{"formula": "am-InGaZnO₄", "case": "In atom (neighbours O at 2.07, 2.08, 2.10, 2.14 and 2.26 Å; nearest metal Zn at 2.96 Å; 5.43 Å from the defect) at an O vacancy holding one H (charge 0; as H on metal; the missing O was bonded to 1 In and 3 Zn; nearest metals Zn at 1.7 Å, Zn at 1.9 Å, Zn at 2.6 Å, In at 2.7 Å and Ga at 3.2 Å)", "xc": "LAK on r2SCAN geometries", "remark": "not checked against measurements; a learned potential made the glass; the isotropic part lacks core polarization; this form is never the stable one in HSE06", "a_iso(¹¹⁵In) [MHz]": 99.0, "¹¹⁵In A-tensor principal value (smallest by absolute value) [MHz]": 97.0, "¹¹⁵In hyperfine interaction along the principal axis of second-strongest coupling [MHz]": 97.0, "¹¹⁵In A-tensor principal value (largest by absolute value) [MHz]": 102}